DFT results

ZnAuLa2 in Fm-3m by r2SCAN → electrons per atom (filled shells, Zn 3d) 9.9, band centre from the Fermi level (filled shells, Zn 3d) -7.34 eV